formula & space group & system & theory & remark & theoretical VBM–CBM gap [eV] \\
\hline
BaSr3Te4 & P4/mmm & - & PBE0+SOC & - & 2.73 \\
Ta$_{3}$Cr & P4/mmm & - & LDA & - & 0.00 \\
SrCaCu$_{2}$Si$_{2}$ & P4mm & - & r2SCAN & - & 0.00 \\
K3SbTe3 & R3m & - & HSE06 & - & 1.58 \\
TaAl$_{2}$ & Pmmn & - & HISS & - & 0.00 \\
AlB2-type ScZn$_{2}$ & - & - & rSCAN & - & 0.00 \\
CdHgZn2S4 & R3m & - & HSE06 & - & 1.65 \\
GaAl3SbAs3 & P3m1 & - & HSE06 & - & 0.74 \\
YCoAl$_{5}$ & P4/mmm & - & PBEsol+DMFT & - & 0.00 \\
Ga$_{7}$N$_{3}$SbAs$_{3}$ & R3 & - & r2SCAN & - & 0.61 \\
Pb$_{4}$Se$_{3}$S & Cm & - & r²SCANh & - & 1.56 \\
VCrB$_{2}$ & Amm2 & pressure: 10 GPa & PBEsol & - & 0.00 \\
NaKTe & P-62m & - & DD-RSH-CAM & - & 2.37 \\
Sc$_{3}$GaN$_{4}$ & Pmmm & - & PBEsol0 & - & 2.16 \\
HfTiSe$_{4}$ & C2/m & - & HSE06 & - & 0.46 \\
CdAlAsTe & R3m & - & M08-HX & - & 3.60 \\
BaSrSn2N4 & I-4 & +1% uniaxial strain along [110] & DSH+SOC & - & 2.66 \\
BaFe2Se4 & I4/m & - & PBEsol & not the ground state & 0.00 \\
InSnSb & P63mc & - & r2SCAN & - & 0.00 \\
Ca$_{2}$VAsO$_{7}$ & Cm & +1% [100] uniaxial strain & DD-r²SCANH & - & 6.98 \\
MoPt$_{2}$ & Immm & (100) biaxial strain, ε = -0.8% & HSE06 & - & 0.00 \\
Al3Ga2Sb2As3 & Cm & - & mTASK & - & 1.86 \\
BaSrO$_{2}$ & Pbcm & superlattice period 2 + 2 & HSEsol & - & 3.96 \\
Sc$_{2}$InAlN$_{4}$ & Cmmm & - & DD-r²SCANH & - & 2.00 \\